First-principles data

* gas-phase dissociation Mo(CO)5(thf) → Mo(CO)4(thf) + CO, thf: tetrahydrofuran: B2GP-PLYP-D3(BJ)//ωB97X-D3(BJ) (remark: not checked against measurements) BDE at 0 K 1.52 eV
* SiO2-covered Si(001), added S atom (bonded to 1 Si at 2.00 Å; 2.7 Å into the amorphous SiO2 from the interface) at a Si dangling bond (backed by three O) with added S (charge -1; 2.9 Å into the amorphous SiO2 from the interface) in a stack: PBEsol ΔSCF on HSE06 geometries (remark: atoms' shifts narrowly missed their lab check; one small model of the interface) Si-VBM-referenced S 2p3/2 binding energy Eb with single-line calibration to experiment 159.72 eV
* H-terminated Si0.5Ge0.5(100)-(2×1) (one H per dimer atom), F atom (in F3S; bonded to S; F-S 1.75 Å; one of 2 alike) of reacted SF4 (split into F3S (on Ge) and F (on Si)), adsorbed at an areal density of 0.82/nm²: r2SCAN on r2SCAN+rVV10 geometries (remark: one random arrangement of the alloy; other products may be lower) Bader charge on F in the ground state -0.66 e, Bader charge on F in the core-hole state, including the charge of the hole 0.02 e, core-hole-induced increase in the adsorbate's Bader electron count (overestimates CT) 0.27, CLS_max − CLS_min for F 1s over like atoms (initial state) 0.24 eV
* W (space group Pm-3n, cubic), diffusion of interstitial Rh: r2SCAN net atomic charge of Rh from Bader analysis, lowest-energy state -1.19 e, magnetic moment of Rh in the lowest-energy state 0 Bohr magnetons, relaxation volume in the lowest-energy state 21.3 Å³, shortest Rh–W interatomic distance in the most stable configuration 2.31 Å
* Cu (space group Fm-3m, cubic), substitutional Si-Ti pair (both on Cu sites), 108-site cell, d_pair = 4.43 Å, site-to-site distance 4.37 Å, 2 host neighbors in common: r2SCAN V_rel(pair) − ΣV_rel(isolated defects) -0.1 Å³, maximum displacement d_max of the host atoms 0.05 Å, partial charge on silicon from Bader analysis 0.11 e, minimum Si-Cu distance 2.50 Å, Si off-site displacement 0.03 Å, partial charge on titanium from Bader analysis 1.39 e
* reaction HCHO* → HCO* + H* on Ru(0001) precovered with 1.3 COD per nm², 1.59 nm² cell, cod: 1,5-cyclooctadiene: harmonic transition-state theory on RPBE//rev-vdW-DF2 log10(kf/s⁻¹) at 200 °C 12.4, log10(kf/s⁻¹) at 300 °C 12.6, log10(kf/s⁻¹) at 400 °C 12.7, log10 of the reverse rate constant in s⁻¹ at 300 °C, per site at unit coverages 8.2
* clean 4H-SiC(11-20) surface, Cl atom (in ClH2Si; bonded to Si, and to Si of the surface) of reacted SiH2Cl2 (split into ClH2Si (on C and Si) and Cl (on Si)), adsorbed at an areal density of 0.93/nm²: HSE06 ΔSCF on r2SCAN+rVV10 geometries (remark: its lab check passed, but had no case like this; other products may be lower) EB(Cl 2p3/2) (adsorbate-free surface E_vac = 0, calibrated to one experimental line) 206.03 eV
* C dangling bond (backed by three Si, a C adatom over a second-layer C) with added H near the interface of nitrided SiO2 on the polar faces of 4H-SiC, nitrided a-SiO2 on 4H-SiC(0001), Si face, interface 1, 0.4 Å into the SiO2: HISS (remark: one site in one model; a lower structure may be missing; the defect moves or rebonds away from this site; a nearby site is lower; a lower state of another sort isn't counted; the same calculation in HSE06 missed its lab check) ε(+2/+1) − E_VBM, 4H-SiC 0.26 eV
* niobium-doped c-SrTiO3 (Pm-3m) (Nb on 12.5% of Ti sites, 2.1×10²¹ Nb atoms per cm³), without spin-orbit coupling, periodic arrangement of neutral dopant atoms, undoped bulk r2SCAN cell dimensions: TASK on r2SCAN geometries (remark: not checked against measurements; forms that distort the whole host were lower) free electrons per dopant 1
* alpha-quartz SiO2 (space group P3221), Zr on Si's site next to Zr on Si's site, net spin 1 μB at charge +1 and 0 μB at charge 0: r2SCAN (remark: it has rearranged away from the named sites; the pair isn't bound at some charges; such values missed their lab check) ħΩ (charge +1, +1/0 configuration coordinate) 19 meV, structural relaxation energy of the q = 0 state from the atomic positions of the q = +1 state 1.91 eV, Huang–Rhys factor S for relaxation in charge state 0 from the geometry of charge state +1 88, ħΩ (charge 0, +1/0 configuration coordinate) 18 meV, FWHM at 0 K of the luminescence from electron capture by a centre of charge +1 0.58 eV
* shorted FeCAP made of (001)-oriented Pca21 ZrO2 and W(110) electrodes, 8 cation planes thick, bcc W strained to fit the film, abrupt single-domain model, polarization counted from cubic fluorite, with 1/2 F added for each outermost cation at its top interface: TASK on r2SCAN+rVV10 geometries (remark: not checked against measurements) polarisation-induced change in mean electron barrier Δφn (both interfaces, up state minus down state) 0.07 eV
* MgO (magnesium oxide), Ti_Mg–H_i pair, q = -1, C3v: RPBE at r2SCAN's lattice H–Ti bond length at the defect 1.665 Å
* amorphous In-Ga oxide (In:Ga = 2:1), O atom (neighbours Ga at 1.94 Å (which has 5 O), In at 2.13 Å (6 O), In at 2.23 Å (6 O), In at 2.27 Å (6 O)), defect-free, quenched sample 3: r2SCAN (remark: not checked against measurements; a learned potential made the glass) O 1s binding energy shift without final-state effects, relative to the O average in the defect-free film 0.28 eV
* RhAl (space group Pm-3m), Nb migration by the vacancy mechanism, on Al's site, paired with a vacancy of Al, rich limits set by the pure elements or spontaneous vacancies, ignoring other compounds: PBEsol on r2SCAN geometries (remark: the same calculation in r2SCAN missed its lab check; diffusion in real samples may be far faster) diffusion activation energy at the equilibrium vacancy concentration under Rh-rich conditions 2.86 eV, diffusion activation energy at the equilibrium vacancy concentration under Al-rich conditions 4.79 eV
* bixbyite-structure In2O3(111) surface hydroxylated with 3.4 bridge-bonded OH per nm², reaction O-H* + AlCl3 → O-AlCl2* + HCl (first ligand exchange), periodic surface cell, 1.78 nm²: HSE06-D3(BJ)//r2SCAN+rVV10 (remark: r2SCAN+rVV10 missed its lab check on barriers; the saddle may be that of another motion) forward activation energy, maximum minimum-to-transition-state rise 1.10 eV, saddle-point energy relative to the separated reactants -2.28 eV, backward barrier from an intermediate 0.35 eV, max(Ej − Ei) over all states i and later states j of the reaction path, including the desorbed state 1.45 eV
* the gas-phase dissociative electron attachment e⁻ + Mn(iPr-amd)2 → Mn(iPr-amd) + iPr-amd⁻, iPr-amd: N,N'-diisopropylacetamidinato: PBE0-D3(BJ)//ωB97X-D3(BJ) (remark: not checked against measurements) Eth (thermochemical, 0 K) 2.21 eV